Calculated properties

NbWSe₃Te in P3m1
functional: rVV10
D(E) averaged from about 0.2 eV below to about 0.2 eV above E_F: 0.616 states/eV per atom

Sc₂GaN₃ in P3̄m1, -2.4% [112̄0] uniaxial strain
functional: GW (G0W0 from PBE)
theoretical E_gap: 1.76 eV

MgZn4S3Se2 in R3m, +2.4% uniaxial strain along [1-100]
functional: PET-MAD-S 1.6 (machine-learned potential)
E_strain: 3.012 meV atom⁻¹
longitudinal stress in uniaxial tension (+) or compression (−): 1.909 GPa

In₃GaP₄ in R3m
functional: PBEsol
unit cell dimension a: 4.080 Å
length of lattice vector c: 40.07 Å
D_calc: 4.641 g cm⁻³
average nearest-neighbor distance: 2.471 Å

CsO in Fm-3m, at 1 GPa
functional: r²SCAN
theoretical E_gap: 0.00 eV

Sr₂BN₂Br in R3̄m, under biaxial strain of -3% in the (0001) plane
functional: PBEsol
conduction-band effective mass: 0.36 m_0

CdZnSSe in P3m1, under biaxial strain of -1% in the (0001) plane
functional: PBEsol
atomic volume: 23.8 Å³/atom

W in Im3̄m, under biaxial strain of +2% in the (001) plane
functional: PBE
D(E) averaged from about 0.2 eV below to about 0.2 eV above E_F: 0.457 states/eV per atom
average Fermi velocity: 7.965 10⁵ m/s
average in-plane normal stress (+ tensile, − compressive): 10.29 GPa

EuSrSeTe in R3m
functional: SCAN
remark: doubtful: it includes the strain energy of another functional's geometry
formation energy from the elements: -2.08 eV/atom

GaTe, sheet, +3% biaxial strain in its plane
functional: SevenNet-l3i5+D3(BJ) (machine-learned potential)
lowest Γ-point phonon frequency excluding acoustic modes (imaginary reported as negative): 31.73 cm-1

AlScFe₂O₆ in R3
functional: PBE
largest local magnetic moment (spin contribution): 3.453 μB

Nb₃As in Pm3̄n, [001]–[110] shear strain: +2.25%
functional: PBEsol
average nearest-neighbor distance: 2.612 Å
shortest bond length from As to its first coordination sphere: 2.825 Å
distance from arsenic to the furthest atom in its first coordination sphere: 2.858 Å

TaWMoN₃ in P6̄m2
functional: PET-OMAD-S (machine-learned potential)
formation energy from the elements: -0.73 eV/atom

zinc-blende InP
functional: GW (G0W0 from PBE)
theoretical smallest direct gap: 1.303 eV
lab value: band gap = 1.42 eV

K₅CuSb₂ in R3̄m, biaxially strained by +2.4% in the (0001) plane, cell otherwise fixed
functional: PBEsol
theoretical E_gap: 0.69 eV

Ag6InSn in P4/mmm
functional: SevenNet-0 (machine-learned potential)
formation energy from the elements: -0.04 eV/atom